Calculated properties

[rVV10] GaZnHfMg (Pmmm): average DOS within approximately ±0.2 eV of the Fermi level = 0.351 states/eV per atom, average Fermi velocity = 6.249 10⁵ m/s
[HSE06] HfSc2N2 (R-3m): average DOS within approximately ±0.2 eV of the Fermi level = 0.404 states/eV per atom
[r2SCAN] GaIr2Ti (Fm-3m), constrained to the MnIr2Ga lattice: average DOS within approximately ±0.2 eV of the Fermi level = 1.222 states/eV per atom, average Fermi velocity = 1.895 10⁵ m/s
[LDA] Ti2SnSe6 (C2/m) (remark: doubtful): average DOS within approximately ±0.2 eV of the Fermi level = 0.250 states/eV per atom
[HSE06] In5NiTi (P4/mmm): average DOS within approximately ±0.2 eV of the Fermi level = 0.417 states/eV per atom
[PBEsol] ZnRuMg (Imma): average DOS within approximately ±0.2 eV of the Fermi level = 0.489 states/eV per atom, arithmetic mean of the Voigt and Reuss shear moduli = 59.13 GPa, isotropic Young's modulus in the Voigt–Reuss–Hill (VRH) scheme = 154.1 GPa, direction-averaged ω_p = 5.183 eV, direction-averaged ρλ = 11.10 10⁻¹⁶ Ω m², ν_VRH = 0.303
[r2SCAN+SOC] Ta2ZrNbSi2 (I4mm): average DOS within approximately ±0.2 eV of the Fermi level = 0.328 states/eV per atom
[rSCAN] MoAs (P4/nmm): average DOS within approximately ±0.2 eV of the Fermi level = 0.519 states/eV per atom, average Fermi velocity = 5.463 10⁵ m/s
[AM05] V3B4 (Immm): average DOS within approximately ±0.2 eV of the Fermi level = 0.412 states/eV per atom
[PBEsol] Pb2In2KCs (P4mm), +3.38% shear deformation between [100] and [001] (remark: doubtful): average DOS within approximately ±0.2 eV of the Fermi level = 0.167 states/eV per atom
[LDA] AuAs (P-3m1): average DOS within approximately ±0.2 eV of the Fermi level = 0.392 states/eV per atom
[LDA] GaIn2N2As (P3m1): average DOS within approximately ±0.2 eV of the Fermi level = 0.089 states/eV per atom